Relaxed structures from a DFT study of the gas-phase oxidative addition MoCp2 + N2H4 → Mo(NH2)2Cp2

They can include metastable forms and fragments. Learned potentials proposed many of the starting structures.

The reactants' complex (10 C, 14 H, 1 Mo and 2 N atoms, triplet), relaxed in ωB97X-D3(BJ):
27
pbc="F F F"
Mo -0.627 0.097 0.431
C 1.41 0.363 1.429
H 2.329 0.613 0.898
C 0.531 1.293 2.057
H 0.627 2.379 2.031
C -0.504 0.567 2.701
H -1.34 1.002 3.25
C -0.281 -0.824 2.481
H -0.887 -1.639 2.876
C 0.911 -0.96 1.691
H 1.396 -1.897 1.42
C -0.915 -0.424 -1.814
H -0.162 -0.927 -2.421
C -1.032 0.988 -1.615
H -0.417 1.754 -2.086
C -2.167 1.216 -0.762
H -2.565 2.186 -0.469
C -2.734 -0.062 -0.444
H -3.615 -0.239 0.173
C -1.96 -1.063 -1.096
H -2.124 -2.139 -1.036
N 2.539 0.284 -1.9
H 1.866 0.795 -1.335
H 2.257 0.372 -2.869
N 2.522 -1.106 -1.569
H 3.282 -1.277 -0.922
H 1.657 -1.354 -1.096

The reactants' complex (10 C, 14 H, 1 Mo and 2 N atoms, triplet), relaxed in ωB97X-D3(BJ):
27
pbc="F F F"
Mo -0.484 0.202 0.555
C 0.511 1.887 -0.695
H 0.928 1.739 -1.691
C -0.815 2.304 -0.407
H -1.594 2.497 -1.144
C -0.962 2.393 1.006
H -1.863 2.7 1.534
C 0.29 2.031 1.606
H 0.523 2.059 2.67
C 1.205 1.713 0.544
H 2.258 1.459 0.658
C -0.255 -1.85 1.639
H 0.503 -2.029 2.402
C -0.084 -2.033 0.237
H 0.806 -2.434 -0.248
C -1.31 -1.658 -0.411
H -1.534 -1.758 -1.472
C -2.23 -1.241 0.612
H -3.264 -0.932 0.461
C -1.568 -1.365 1.871
H -1.991 -1.113 2.844
N 2.503 -0.798 -1.792
H 2.167 -0.686 -0.84
H 3.061 0.016 -2.019
N 1.409 -0.842 -2.712
H 1.216 -1.816 -2.912
H 0.572 -0.443 -2.295
